DFT results

Pt2PdCa3 (Cmmm, no. 65); r²SCAN; electrons per atom (filled shells, Pd 4d): 9.7; band centre from the Fermi level (filled shells, Pd 4d): -2.51 eV; electrons per atom (filled shells, Pt 5d): 9.5; band centre from the Fermi level (filled shells, Pt 5d): -2.55 eV
C16H10HgN4S4 (C2, no. 5); r2SCAN+rVV10; electrons per atom (filled shells, Hg 5d): 9.9; band centre from the valence band top (filled shells, Hg 5d): -6.24 eV; electrons per atom (filled shells, C 2p): 2.7; band centre from the valence band top (filled shells, C 2p): -4.71 eV; electrons per atom (filled shells, N 2p): 3.6; band centre from the valence band top (filled shells, N 2p): -3.75 eV
Al5Rh4Ta (P4/mmm, no. 123); r²SCAN; states at Fermi level with spin-orbit coupling: 0.27 per eV per atom; cohesive energy with spin-orbit coupling: 5.63 eV/atom
NbFeSi (Cmcm); r²SCAN; resistivity times mean free path along worst axis: 23.4 ×10⁻¹⁶ Ω m²
HfZrMoRh (P4mm); r²SCAN; reflectance (450 nm): 50 %; reflectance (550 nm): 53 %; reflectance (633 nm): 57 %; reflectance (650 nm): 58 %
Zn5Ag4Zr (P4/mmm, no. 123); r²SCAN; colour CIELAB (L*): 81; colour CIELAB (a*): 9; colour CIELAB (b*): 9; colour CIELAB (C*): 13
Pr7SiBr12 (R-3, no. 148); r2SCAN+rVV10; states at the Fermi level: 0.40 per eV per atom
Sn2CuPdSr (I-4m2, no. 119); r²SCAN; interband ε2 (3 eV): 9.8; interband ε2 (5 eV): 6.3